Calculations on the KNbO3/LaScO3 interface, (001) orientation, at the in-plane lattice constant of LaScO3 with a dielectric-dependent hybrid + spin-orbit coupling (remark: this method failed a lab check: barrier for electrons) yield an electron barrier from the first layer into the second of 3.105 eV.
Calculations on the InAs0.3125P0.6875/Al0.5Ga0.5Sb interface, (001) orientation, at the in-plane lattice constant of AlAs0.125Sb0.875 with HSE06 + spin-orbit coupling yield an electron barrier from the first layer into the second of 0.970 eV, a hole barrier from the first layer into the second of -0.528 eV, a calculated first layer's gap of 0.739 eV and a calculated second layer's gap of 1.182 eV.
Calculations on the In0.0625Ga0.9375As0.625P0.375/Al0.1875Ga0.8125As interface, (001) orientation, at the in-plane lattice constant of GaAs with HSE06 + spin-orbit coupling yield an electron barrier from the first layer into the second of 0.005 eV, a hole barrier from the first layer into the second of -0.016 eV, a calculated first layer's gap of 1.545 eV and a calculated second layer's gap of 1.534 eV.
With HSE06 + spin-orbit coupling, we obtain for the ZnO/Mg0.125Zn0.875O interface, (0001) orientation, at the in-plane lattice constant of GaN an electron barrier from the first layer into the second of 0.167 eV, a calculated first layer's gap of 2.459 eV and a calculated second layer's gap of 2.728 eV.
With HSE06 + spin-orbit coupling, we obtain for the InAs/GaAs0.25Sb0.75 interface, (001) orientation, at the in-plane lattice constant of GaSb an electron barrier from the first layer into the second of 0.580 eV, a hole barrier from the first layer into the second of -0.518 eV, a calculated first layer's gap of 0.263 eV and a calculated second layer's gap of 0.325 eV.
Calculations on the In0.625Ga0.375As0.8125P0.1875/InP interface, (001) orientation, at the in-plane lattice constant of InP with HSE06 + spin-orbit coupling yield an electron barrier from the first layer into the second of 0.288 eV, a hole barrier from the first layer into the second of 0.370 eV, a calculated first layer's gap of 0.725 eV and a calculated second layer's gap of 1.384 eV.
Calculations on InSb/In0.875Al0.125Sb on InSb(001) with HSE06 + spin-orbit coupling yield an electron barrier from the first layer into the second of 0.132 eV, a hole barrier from the first layer into the second of 0.025 eV, a calculated first layer's gap of 0.077 eV and a calculated second layer's gap of 0.234 eV.
With a dielectric-dependent hybrid + spin-orbit coupling, we obtain for the K0.5Na0.5NbO3/PbTi0.75Ge0.25O3 interface, (001) orientation, at the in-plane lattice constant of PbTi0.75Ge0.25O3 (remark: this method failed a lab check: barrier for electrons) an electron barrier from the first layer into the second of 0.422 eV.